First-principles data

r2SCAN meta-GGA run on KSr₂BiTi₄O₁₂ (P4mm, #99) finished: volume per atom = 12.3 Å³/atom
r²SCANh run on PrFeO₄ (P2₁/c, #14) finished: volume per atom = 11.6 Å³/atom
r2SCAN meta-GGA run on CaCuAl₄As₂ (R3̄m, #166) finished: volume per atom = 19.3 Å³/atom
r2SCAN meta-GGA run on SrLu₃GaSiO₉ (P2₁/c, #14) finished: volume per atom = 13.5 Å³/atom
r²SCAN+D4 run on SiAs₂Te₄ (R3̄m, #166) finished: volume per atom = 26.9 Å³/atom
r²SCAN+U run on NiMo(BO3)2 (R-3) finished: volume per atom = 9.3 Å³/atom
r²SCAN+rVV10 run on RbAgSiTe3 (P213) finished: volume per atom = 36.4 Å³/atom
r2SCAN meta-GGA run on LaZnSi (P6̄m2, #187) finished: volume per atom = 22.6 Å³/atom